Computed values

Task: estimate the SCAN+rVV10 result for a thin (110)-oriented layer of Ba₂CaTeO₆ (approximately 12 Å thick).
Answer: electron affinity (EA) 2.71 eV

Q: What does HISS give for the (010) surface of Ba3Ag4Sn2 (C2/m) (4.8 Å film) (remark: doubtful: it includes the strain energy of another functional's geometry)?
A: The specific surface energy is 0.58 J/m^2.

Task: estimate the TM result for Y₃NiPtAg₃ (P6̄2c) (remark: doubtful: it includes the strain energy of another functional's geometry).
Answer: enthalpy of formation -0.45 eV/atom

Task: estimate the PBEsol result for the (001) facet of ordered In₀.₅GaAl₀.₅O₃ (C2/c) (film thickness 7.8 Å).
Answer: E_vac − E_VBM 6.34 eV

Task: estimate the TPSS result for Ca₂PdPt₅Al₄ (Cmmm) (remark: doubtful).
Answer: near-Fermi-level density of states (DOS, window half-width ≈ 0.4 eV) 0.267 states/eV per atom

Task: estimate the HSE06 result for the (11-20) surface of MgCdHg2Te4 (R3m) (9.2 Å film).
Answer: theoretical band gap Eg 1.81 eV

Q: What does r²SCAN+SOC give for the (112̄0) facet of Y₅N (R3̄m) (film thickness 6.9 Å)?
A: The near-Fermi-level density of states (DOS, window half-width ≈ 0.2 eV) is 1.397 states/eV per atom.

Q: What does r2SCAN give for ordered Cd₀.₇₅Hg₀.₂₅Se₀.₂₅Te₀.₇₅ (Cm)?
A: The enthalpy of formation is -0.50 eV/atom.